Calculated properties

gaseous Si(CH2SiMe3)Cl3, name: trichloro(trimethylsilylmethyl)silane / PBE0-D3(BJ)//ωB97X-D3(BJ) (remark: this method's mean absolute error is over its lab check's limit) / adiabatic EA 0.41 eV
gaseous Sn(NHMe)3, name: tris(methylamido)tin / ωB97M-V//ωB97X-D3(BJ) (remark: not checked against measurements) / adiabatic EA 2.05 eV
gaseous NHtBu, name: tert-butylaminyl radical / CCSD(T)//ωB97X-D3(BJ) / adiabatic EA 0.81 eV
gaseous SiH2FCl, name: chlorofluorosilane / r²SCAN-D4//ωB97X-D3(BJ) (remark: this method's mean absolute error is over its lab check's limit; the ion is at best metastable) / adiabatic EA 0.00 eV
gaseous SiHF2Cl, name: chlorodifluorosilane / r²SCAN-D4//ωB97X-D3(BJ) (remark: this method's mean absolute error is over its lab check's limit; the ion is at best metastable) / adiabatic EA 0.01 eV
gaseous Si2H5(NiPr2), name: (diisopropylamino)disilane / PBE0-D3(BJ)//ωB97X-D3(BJ) (remark: this method's mean absolute error is over its lab check's limit; the ion is at best metastable) / adiabatic EA -0.51 eV
gaseous GeCl2(NC4H8), name: dichloro(pyrrolidino)germanium / ωB97M-V//ωB97X-D3(BJ) (remark: not checked against measurements) / adiabatic EA 3.11 eV
gaseous CH2=C=O, name: ketene / r²SCAN-D4//ωB97X-D3(BJ) (remark: this method's mean absolute error is over its lab check's limit; the ion is at best metastable) / adiabatic EA -0.19 eV
gaseous ZrCpBr, name: bromo(cyclopentadienyl)zirconium / ωB97M-V//ωB97X-D3(BJ) (remark: not checked against measurements; a ground state's spin is unsure) / adiabatic EA 0.75 eV / anion vertical detachment energy 0.77 eV
gaseous InBr2(NHMe2), name: dibromo(dimethylamine)indium / ωB97M-V//ωB97X-D3(BJ) (remark: not checked against measurements) / adiabatic EA 2.73 eV
gaseous Al(NEtMe)3, name: tris(ethylmethylamido)aluminium / B2GP-PLYP-D3(BJ)//ωB97X-D3(BJ) (remark: not checked against measurements; the ion is at best metastable) / adiabatic EA -0.26 eV / anion vertical detachment energy 0.86 eV
gaseous SiH3(Me-amd), name: (N,N'-dimethylacetamidinato)silane / CCSD(T)//ωB97X-D3(BJ) (remark: not checked against measurements; the ion is at best metastable; a dipole-bound anion wouldn't show in this basis) / adiabatic EA -0.71 eV
gaseous Ir(NH2)2, name: diamidoiridium / B2GP-PLYP-D3(BJ)//ωB97X-D3(BJ) (remark: not checked against measurements; spin-contaminated) / adiabatic EA 1.13 eV / anion vertical detachment energy 1.09 eV
gaseous SiCl(PH3), name: chloro(phosphine)silicon / ωB97M-V//ωB97X-D3(BJ) (remark: not checked against measurements; a ground state's spin is unsure) / adiabatic EA 0.83 eV
gaseous MnCpF, name: (cyclopentadienyl)fluoromanganese / PBE0-D3(BJ)//ωB97X-D3(BJ) (remark: not checked against measurements; a ground state's spin is unsure; the ion may have a lower form) / adiabatic EA 0.27 eV / anion vertical detachment energy 1.42 eV
gaseous AuMe3(PMe3), name: trimethyl(trimethylphosphine)gold / r²SCAN-D4//ωB97X-D3(BJ) (remark: not checked against measurements; the ion is at best metastable; a dipole-bound anion wouldn't show in this basis) / adiabatic electron affinity (AEA) with the anion as a loose complex of fragments -0.17 eV
gaseous Ru(NH2)2, name: diamidoruthenium / B2GP-PLYP-D3(BJ)//ωB97X-D3(BJ) (remark: not checked against measurements; a ground state's spin is unsure; a structure keeps a stray imaginary mode) / adiabatic EA 1.17 eV
gaseous SbH2(NHMe), name: dihydrido(methylamido)antimony / PBE0-D3(BJ)//ωB97X-D3(BJ) (remark: not checked against measurements; the ion is at best metastable) / adiabatic EA -0.25 eV / anion vertical detachment energy 0.76 eV
gaseous Al(OH)3, name: trihydroxoaluminium / B2GP-PLYP-D3(BJ)//ωB97X-D3(BJ) (remark: not checked against measurements; the ion is at best metastable) / adiabatic EA -0.03 eV / anion vertical detachment energy 0.89 eV
gaseous SiEt3, name: triethylsilicon / CCSD(T)//ωB97X-D3(BJ) / adiabatic EA 1.05 eV
gaseous ScCp2, name: bis(cyclopentadienyl)scandium / B2GP-PLYP-D3(BJ)//ωB97X-D3(BJ) (remark: not checked against measurements; a ground state's spin is unsure; more diffuse functions might bind the anion more; the ion is at best metastable) / adiabatic EA -0.06 eV / anion vertical detachment energy 0.12 eV
gaseous B(SH)3, name: tris(sulfanyl)borane / CCSD(T)//ωB97X-D3(BJ) (remark: not checked against measurements; the ion is at best metastable) / adiabatic EA -0.09 eV / anion vertical detachment energy 0.94 eV
gaseous TiMe3, name: trimethyltitanium / CCSD(T)//ωB97X-D3(BJ) (remark: not checked against measurements; a ground state's spin is unsure) / adiabatic EA 0.48 eV / anion vertical detachment energy 0.79 eV
gaseous Nb(SiH3)Cl3, name: trichloro(silyl)niobium / ωB97M-V//ωB97X-D3(BJ) (remark: not checked against measurements) / adiabatic EA 2.68 eV
gaseous C2F5I, name: pentafluoroiodoethane / PBE0-D3(BJ)//ωB97X-D3(BJ) (remark: not checked against measurements) / adiabatic EA 1.47 eV / anion vertical detachment energy 2.90 eV
gaseous SiH(NHMe), name: hydrido(methylamido)silicon / CCSD(T)//ωB97X-D3(BJ) (remark: not checked against measurements; more diffuse functions might bind the anion more; the ion is at best metastable) / adiabatic EA -0.03 eV / anion vertical detachment energy 0.18 eV
gaseous Ga(CH2SiMe3)Cl, name: chloro(trimethylsilylmethyl)gallium / ωB97M-V//ωB97X-D3(BJ) (remark: not checked against measurements) / adiabatic EA 2.09 eV
gaseous ClO2, name: chlorine dioxide / CCSD(T)//ωB97X-D3(BJ) / adiabatic EA 2.14 eV
gaseous ZnH(NEtMe), name: (ethylmethylamido)hydridozinc / PBE0-D3(BJ)//ωB97X-D3(BJ) (remark: not checked against measurements; the ion is at best metastable) / adiabatic EA -0.21 eV / anion vertical detachment energy 0.61 eV
gaseous ZnEt2(OH2), name: aquadiethylzinc / r²SCAN-D4//ωB97X-D3(BJ) (remark: not checked against measurements; the ion is at best metastable; a dipole-bound anion wouldn't show in this basis) / adiabatic electron affinity (AEA) with the anion as a loose complex of fragments -0.22 eV
gaseous InMe(NH2), name: amido(methyl)indium / r²SCAN-D4//ωB97X-D3(BJ) (remark: not checked against measurements; a structure keeps a stray imaginary mode) / adiabatic EA 1.41 eV / anion vertical detachment energy 1.58 eV
gaseous AsH2(OMe), name: methoxyarsine / B2GP-PLYP-D3(BJ)//ωB97X-D3(BJ) (remark: not checked against measurements; the ion is at best metastable) / adiabatic EA -0.42 eV / anion vertical detachment energy 0.60 eV